Simulation summary

formula  space group  system  theory  remark  result
Al-doped InGaZnO₄ (R3m, 4% of Ga sites, 4.9×10²⁰ cm⁻³)  -  crystal with separate Ga and Zn layers, neutral dopants in a periodic supercell, undoped r2SCAN lattice parameters, without SOC  r²SCAN  the same calculation in HSE06 missed its lab check  computed doping-induced change in the separation of the host-like conduction and valence band edges 0.021 eV
free-standing HfO₂ slab (parent phase: polar orthorhombic Pca21, orientation: (001), cation layers: 6)  -  polar along c, each face carrying 2 H₂O per 26 Å² cell, with 1 H⁺ fewer on the positive face and 1 more on the negative face  one-shot HSE06 on r2SCAN+rVV10 orbitals and geometries  not checked against measurements; sensitive to the arrangement of H; the k-mesh can miss a band edge  electron affinity of the P+ face measured from the bulk E_C 0.57 eV; bulk-referenced electron affinity (negative polarization face) -0.19 eV
orthorhombic CaSn  Cmcm, orthorhombic  crystal structure from r2SCAN, cell edges c, a, b in order of increasing length  r²SCAN  -  specific Sharvin conductance, (001) plane 0.274 ×10¹⁵ S/m²; specific Sharvin conductance, (100) plane 0.228 ×10¹⁵ S/m²; specific Sharvin conductance, (010) plane 0.180 ×10¹⁵ S/m²; specific Sharvin conductance, (110) plane 0.232 ×10¹⁵ S/m²; specific Sharvin conductance, (101) plane 0.266 ×10¹⁵ S/m²; specific Sharvin conductance, (011) plane 0.263 ×10¹⁵ S/m²
bare Ru(0001)  -  tricarbonyl(2,3-dimethylbutadiene)ruthenium adsorbed on a full inhibitor layer of butylphosphonic acid (bound by BuPO3H2 → PC4H10O3* + ½ H2; 5.7 per nm²), less one molecule per cell,, 1.57 nm² cell  rev-vdW-DF2//r2SCAN+rVV10  not checked against measurements; the reference layer relaxed to a lower form  non-dissociative adsorption energy (negative if bound) -0.36 eV
gas-phase dissociative ionization e⁻ + InMe2(OMe) → InMe(OMe) + CH3⁺ + 2 e⁻  -  -  B2GP-PLYP-D3(BJ)//ωB97X-D3(BJ)  not checked against measurements  thermodynamic threshold (T = 0 K) 12.32 eV
Si(001)-2×1 with adsorbed H on all spectator sites  -  band of the Ge-Cl stretch of Cl bonded to Ge (one mode per cell) at the reacting site after the step SiH3Cl(g) → SiH3* + Cl* (at neighbouring atoms of two dimers in one row (bare Ge and bare Ge)), A_cell = 2.4 nm²  GGA-PBEsol  not checked against measurements; the product may have lower forms; rough, from few k-points  in-plane IR intensity per cell (x + y) 15 km/mol
amorphous phase of In-Ga-Zn-O with 2:3:1 cation stoichiometry  -  O atom (bonded to 4 In; 2.81 Å from the defect) at an O vacancy holding two H (charge +2; as one H on metal and a hydroxyl; the missing O was bonded to 2 In, 1 Ga and 1 Zn; nearest metals Ga at 1.8 Å, In at 2.2 Å, Zn at 2.5 Å, In at 2.5 Å and In at 3.6 Å)  LAK on r2SCAN geometries  such values missed their lab check; a learned potential made the glass  ¹⁷O C_Q 2.91 MHz
monoclinic InGaZnO₄  P2/m, monoclinic  Ga monovacancy (V_Ga), Ga and Zn ordered in rows, charge -2, spin 1/2, about Cs symmetry, nucleus: O with 2 Zn at 1.97 Å and 1 Ga at 2.15 Å, with the most spin  PBEsol on HSE06 geometries  this charge is never the stable one; a lower, rearranged state exists; the state is in doubt  isotropic hyperfine interaction with the oxygen-17 nucleus -19.7 MHz; anisotropic ¹⁷O hyperfine coupling constant b (A∥ = a + 2b) -76.6 MHz; nuclear quadrupole coupling constant of ¹⁷O -6.52 MHz; local spin population from Voronoi analysis 0.534 electrons
aqueous cleavage of the Si-N bond of Si(NH2)2F-NHSiH3 (a cluster model of silicon nitride) by water (helped by acetic acid)  -  1 M etchant, 3 more waters treated explicitly, associative channel  ωB97M-V/SMD//B3LYP-D4  this method missed its lab check; in ωB97M-V/SMD it lies below a neighboring minimum, so is no barrier from that side  Gibbs energy ΔG of transition state 2 (transfer of hydrogen) relative to the infinitely separated reactants at 25 °C -4.4 kJ mol⁻¹
wurtzite-structure AlN with 8.33% of its cation sites occupied by Sc  -  (0001) film biaxially strained by +3%, one Al₄₄Sc₄N₄₈ SQS, P reversal in 48 f.u., lowest path found, path unconstrained  HSE06 on r2SCAN+rVV10 geometries  -  computed band gap E_g (at the transition state) 4.53 eV
the gas-phase reaction Al(CH3CH(CH2)CH3)2I → AlH(CH3CH(CH2)CH3)I + CH3C(CH2)CH3  -  -  transition-state theory on ωB97M(2)//PBE0-D3(BJ) with Lindemann falloff  the same calculation in ωB97M-V missed its lab check on main-group rates; the saddle lies below the separated products  log10 of the first-order rate constant in s⁻¹ at 300 °C under 100 Pa of N₂ 2.4
La2BiO2  I4/mmm  r2SCAN structure  PBEsol + Boltzmann transport with a constant mean free path  the same calculation in r2SCAN missed its lab check; so anisotropic that a polycrystal's value can lie far from the mean; numerically unsure, as it hardly conducts in one direction  ordinary Hall coefficient R_0 at 295 K in a weak field parallel to a (negative for electron-like carriers) 5.56 ×10⁻¹⁰ m³/C; ordinary part of the weak-field Hall coefficient at 295 K for H//c (R_H < 0 if electron-like) -0.007 ×10⁻¹⁰ m³/C; directionally averaged low-field Hall coefficient R_0 at T = 295 K 3.70 ×10⁻¹⁰ m³/C
amorphous SiO₂ surface with an OH density of 4.1 nm⁻²  -  reaction C4H12NOSi* + H* → C4H13NOSi at a full inhibitor layer of bis(dimethylamino)dimethylsilane (bound by SiMe2(NMe2)2 + H* → SiC4H12N* + C2H7N; 2.1 per nm²), slab cell with a surface area of 1.45 nm²  transition-state theory on HSE06-D3(BJ)//r2SCAN+rVV10  r2SCAN+rVV10 missed its lab check on layers' densities and losses; a lower path may exist; one patch of a glass that a learned potential made; the products lie above the transition state; the slab has a lower form  Arrhenius E_a,fwd at 250 °C 1.61 eV; log10[k₊ (s⁻¹)] for the forward reaction at 250 °C -2.7
clean (0001)-oriented α-Al₂O₃ slab  -  etch step CF4(g) → CF2 (on 1 O) + 2 F (each on 1 Al) (CF4 breaking its C-F bond), A = 1.37 nm² per surface cell  transition-state theory on rev-vdW-DF2//r2SCAN+rVV10  not checked against measurements  log10 of the rate per empty site in s⁻¹ for gas-phase reactant at 1 Torr crossing the barrier at 25 °C -20.9; log10 of the rate per empty site in s⁻¹ for gas-phase reactant at 1 Torr crossing the barrier at 250 °C -11.0; log10 of the rate per empty site in s⁻¹ for gas-phase reactant at 1 Torr crossing the barrier at 600 °C -5.6; lg(k/s⁻¹) at 25 °C, reactant already adsorbed -14.7; lg(k/s⁻¹) at 250 °C, reactant already adsorbed -3.1; lg(k/s⁻¹) at 600 °C, reactant already adsorbed 3.1
monoclinic ZrO2  P21/c  Mn on Zr's site  r2SCAN with HSE06 band edges  such peaks were too low in GaN; this method missed its lab check on levels  emission peak energy for radiative electron capture in charge state 0 1.65 eV
nickeline (NiAs)  P63/mmc  averaged over orientations, single crystal with fully diffuse surfaces  r2SCAN + a Boltzmann size-effect model  not checked against measurements; its bulk resistivity comes from a calculation that missed its lab check; the lattice has imaginary phonons at 295 K in one or more functionals  resistivity of a 5 nm wide square wire at 295 K 31.6 uOhm cm; resistivity of a 10 nm wide square wire at 295 K 22.9 uOhm cm; resistivity of a 20 nm wide square wire at 295 K 18.6 uOhm cm; resistivity of a 50 nm wide square wire at 295 K 16.2 uOhm cm
NaSnS2  R-3m  r2SCAN structure  r2SCAN + Boltzmann transport with a constant relaxation time  this method missed its lab check on Hall coefficients for a constant mean free path; the lattice has imaginary phonons at 295 K in one or more functionals; a component's sign depends on the scattering that is assumed; so anisotropic that a polycrystal's value can lie far from the mean  ordinary Hall coefficient R_0 at 295 K in a weak field parallel to a (negative for electron-like carriers) -3.30 ×10⁻¹⁰ m³/C; ordinary part of the weak-field Hall coefficient at 295 K for H//c (R_H < 0 if electron-like) -6.47 ×10⁻¹⁰ m³/C; directionally averaged low-field Hall coefficient R_0 at T = 295 K -4.35 ×10⁻¹⁰ m³/C
perovskite BaTiO3 with 7 Ca for Ba in 8 formula units  -  one quasi-random cell, stress-free, space group Pm, pseudocubic axes a ≤ b ≤ c  r2SCAN+rVV10  this method missed its lab check; the cell is polar, so this may be a frozen ferroelectric's response  soft-mode frequency (E ∥ a) 56 1/cm; soft-mode frequency along the b axis 56 1/cm; soft-mode frequency along the c axis 56 1/cm; proportion of the ionic dielectric response along a arising from the soft phonon 0.71; ratio of the soft-mode dielectric strength to the ionic permittivity along b 0.35; soft-mode fraction of the ionic dielectric tensor component ε_ion,cc 0.17
Cl at the Rh(111)‖3C-SiC(111) coincidence interface, SiC being Si-terminated  -  solute at an Rh site, 2.6 Å from the interface plane, 0.75 nm² of interface per solute atom, matching 4:3 surface unit cells, rotated 30°, SiC at 0.7% and 0.7% strain  r²SCAN  not checked against measurements; an idealized interface, with no sites tried inside the SiC  segregation energy ΔE_seg from a bulk Rh substitutional site (negative if bound) -0.77 eV
amorphous oxide of In and Zn in the atomic ratio 2:1  -  In atom (bonded to 6 O; 2.74 Å from the defect) at an O vacancy holding two H (charge +2; as one H on metal and a hydroxyl; the missing O was bonded to 2 In and 2 Zn; nearest metals In at 2.0 Å, Zn at 2.1 Å, In at 2.7 Å, Zn at 3.3 Å and Zn at 3.4 Å)  r²SCAN  such values missed their lab check, which had only other elements; a learned potential made the glass; the sign means little, as η is near 1  ¹¹⁵In quadrupole coupling C_Q (eQV_zz/h) -168 MHz; electric-field-gradient (EFG) asymmetry η 0.95
(100) face of MgO with no preadsorbed species  -  etch step CHF3(g) → CHF2 (on 1 Mg and 1 O) + F (on 1 Mg) (CHF3 breaking its C-F bond), 1.41 nm² slab model  r2SCAN+rVV10  charges from the smooth valence density  net charge of the gas-derived atoms at the transition state from Bader analysis -0.39 e; net Bader charge on the atoms originating from the gas, with the products adsorbed -0.39 e
halite-type Ga₀.₇₅Sc₀.₂₅N with boron replacing 12.5% of the host cations  -  zero external stress, random alloy modelled by one Ga₃₀Sc₁₂B₆N₄₈ SQS  r2SCAN+rVV10  the same calculation in HSE06 missed its lab check  computed band gap E_g (counting any defect levels) 2.36 eV
gaseous HfO(OH)⁻  -  singlet, anion of: hydroxooxohafnium  ωB97X-D3(BJ)  -  Hirshfeld charge on Hf -0.09 e; partial charge (Hirshfeld) of the lone O on central Hf -0.60 e; Hirshfeld (stockholder) charge of coordinated OH -0.31 e
Si–O bond cleavage by H₃PO₄ in the low-k organosilicate cluster model Si(CH₃)₃-OSiH₃ in aqueous solution  -  3 additional explicit water molecules, 1 M etchant, direct pathway without adduct formation  ωB97M-V/SMD//B3LYP-D4  this method missed its lab check; the change with temperature is unreliable  Gibbs energy of activation at 80 °C taken as the largest increase from the reactants or any preceding minimum 115.3 kJ mol⁻¹; log10 of the per-bond transition state theory rate in s⁻¹ at 80 °C in 1 M etchant -4.2; Gibbs energy of activation at 160 °C taken as the largest increase from the reactants or any preceding minimum 130.7 kJ mol⁻¹; log10 of the per-bond transition state theory rate in s⁻¹ at 160 °C in 1 M etchant -2.8
O adatom on freestanding monolayer buckled arsenene  -  -  r2SCAN+rVV10  an unsure charge correction; such values missed their lab check  charge-state transition level (2-/0) referenced to the VBM 2.56 eV; charge-state transition level (2-/0) under the CBM -0.64 eV; vacuum-aligned ε(0/-2) -3.11 eV
BEt3 adsorbed on bare Cu(111)  -  intact molecule, surface coverage 1.14 nm^-2  r2SCAN+rVV10  -  shortest non-bonded adsorbate H to surface Cu distance 2.43 Å; largest adsorption-induced change in C-H bond length 0.010 Å
the gas-phase dissociative ionization e⁻ + LiH → Li + H⁺ + 2 e⁻  -  -  CCSD(T)//ωB97X-D3(BJ)  not checked against measurements  thermodynamic threshold (T = 0 K) 16.00 eV
silicon-rich hydrogenated amorphous silicon nitride (SiN:H) with 13% H (modelled as Si52N56H16)  -  reaction Si-Si + HF → Si-F + H-Si of one molecule with one Si-Si bond, at one 2.34 Å bond picked as typical, with the attacked Si bonded to 3 N and 1 Si, and the leaving Si to 3 N and 1 Si at angles of 94°, 101° and 129° to the bond, with the molecule beside it, before it reacts  r2SCAN+rVV10  the glass is a bond-switching model  internuclear distance r(Si–Si), attacked atom to leaving atom 2.34 Å; d(Si–F) between the attacked atom and the F from the molecule 3.48 Å; r(F_mol···H_transferred) 1.04 Å; Si(leaving)–H(transferred) distance 3.91 Å
Si2N2O  Cmc21  Zn on Si's site, charge +1, spin 3/2, about C1 symmetry, nucleus: Zn with 1 O at 1.81 Å and 3 N at 1.92 to 1.97 Å, part of the defect, 1.97 Å from the atom with the most spin  r2SCAN on HSE06 geometries  not fully relaxed; the isotropic part lacks core polarization  a_iso(⁶⁷Zn) -20.0 MHz; ⁶⁷Zn anisotropic hyperfine constant b (A∥ = a + 2b) 2.40 MHz
interstitially incorporated Ga in amorphous AlN  -  q = +2, midgap Fermi level, mean over the most stable site in each supercell  PBEsol on r2SCAN geometries  not checked against measurements; a learned potential made the glass; charge or spin leaves the guest in some cells  incorporation energy with respect to bulk Ga 1.94 eV; solution energy referenced to the isolated Ga atom -1.13 eV
gas-phase dissociation ZnEt(iPr)⁻ → Zn(iPr)⁻ + C2H5  -  -  ωB97M-V//ωB97X-D3(BJ)  not checked against measurements; more diffuse functions might bind the anion more; the ion is at best metastable  ΔE of dissociation at 0 K 1.50 eV
cubic ZrC  Fm3̄m, cubic  Cu interstitial (Cuᵢ)  PBEsol on r2SCAN geometries  not checked against measurements  E_sol(Cu) vs. bulk Cu 4.93 eV